First-principles data

When a slab cut parallel to the (100) plane of MoSi4W (t_film ≈ 8 Å, surface ∥ parent {001}_tet) is calculated with PW91, the DOS within ~0.2 eV of EF is 0.548 states/eV per atom.
We ran optB88-vdW on RuO2 (P42/mnm) and found that its DOS within ~0.2 eV of EF is 0.589 states/eV per atom.
We ran revPBE on a η-AuSn4(001) slab (Ccce) (10.0 Å slab) and found that its DOS within ~0.2 eV of EF is 0.486 states/eV per atom.
When the (11-20) surface of NiTeSe (P3m1) (9.3 Å film) is calculated with DFT (PBEsol), the DOS within ~0.2 eV of EF is 0.529 states/eV per atom.
When an orthorhombic SiTi(010) slab (Cmmm) (6.3 Å slab) is calculated with PW91, the DOS within ~0.2 eV of EF is 0.752 states/eV per atom.
We ran r2SCAN meta-GGA on the (110) surface of CuSe (F-43m) (7.6 Å film) and found that its DOS within ~0.2 eV of EF is 0.791 states/eV per atom.
We ran DFT (PBEsol) on a slab cut parallel to the (100) plane of BaSi (roughly 8 angstroms thick) and found that its DOS within ~0.2 eV of EF is 0.860 states/eV per atom.
When the (11-20) surface of TaInS2 (P-6m2) (10.0 Å film) is calculated with DFT (PBEsol) (remark: doubtful), the DOS within ~0.2 eV of EF is 0.420 states/eV per atom.
When orthorhombic N2NbTa (Pmm2) is calculated with DFT (PBEsol), the DOS within ~0.2 eV of EF is 0.084 states/eV per atom.
We ran DFT (PBEsol) on trigonal CGeSi2 (P3m1) and found that its DOS within ~0.2 eV of EF is 0.260 states/eV per atom and its average band velocity magnitude at EF is 5.762 10⁵ m/s.
When a hexagonal Si2Ta(0001) slab (8.8 Å slab) is calculated with DFT (PBE), the DOS within ~0.2 eV of EF is 0.799 states/eV per atom.
When Heusler Ni2MnSn (Fm-3m) is calculated with DFT-LDA, the DOS within ~0.2 eV of EF is 0.704 states/eV per atom, the average band velocity magnitude at EF is 4.056 10⁵ m/s, the electron spin polarization in an energy window around EF is -30.60 % and the largest single-site spin moment (m_max) is 3.283 μB.